First-principles data

lutetium chromite (Pnma) (at 6 GPa) was studied in DFT (PBEsol) (remark: not the ground state; without LO-TO splitting), where its ω_max(Γ) equals 675 cm-1. An isolated sheet of tungsten(IV) selenide was studied in GFN1-xTB (tight binding) (remark: without LO-TO splitting), where its ω_max(Γ) equals 268 cm-1. Within GFN1-xTB (tight binding), PbSe (Cmcm) (+2.4% uniaxial strain along [100]) (remark: doubtful: it relaxed to a cell whose proportions differ from the given one's by over 8%; without LO-TO splitting) is found to have an ω_max(Γ) of 187 cm-1. InF3 (P-3m1) (at 12 GPa) was studied in PET-OMat-S+D3(BJ) (machine-learned potential) (remark: without LO-TO splitting), where its ω_max(Γ) equals 643 cm-1. Within r²SCAN+D3(BJ), ScOBiS2 (P4/nmm) (remark: without LO-TO splitting) is found to have an ω_max(Γ) of 546 cm-1. Within MACE-MPA-0 (machine-learned potential), an isolated sheet of ordered In0.5Ga0.5Se (+4% biaxial strain in its plane) (remark: without LO-TO splitting) is found to have an ω_max(Γ) of 231 cm-1. SnGeSeTe (Pmm2) (-0.75% biaxial strain in the (001) plane) was studied in DFT (LDA) (remark: without LO-TO splitting), where its ω_max(Γ) equals 167 cm-1. SnTiPb2O6 (Fm-3m) was studied in MACE-MPA-0 (machine-learned potential) (remark: without LO-TO splitting), where its ω_max(Γ) equals 746 cm-1. Within PBE+D3(BJ), zinc silicon nitride (P-6m2) (remark: without LO-TO splitting) is found to have an ω_max(Γ) of 719 cm-1. Within SevenNet-l3i5+D3(BJ) (machine-learned potential), AlScLa2S6 (P4/mmm) (remark: without LO-TO splitting) is found to have an ω_max(Γ) of 518 cm-1. Pb2HfNbO6 (P4/mmm) was studied in SevenNet-l3i5 (machine-learned potential) (remark: without LO-TO splitting), where its ω_max(Γ) equals 623 cm-1. Within DFT (PBEsol), AuMn (Pm-3m) (on the lattice of VMn) (remark: without LO-TO splitting) is found to have an ω_max(Γ) of 319 cm-1.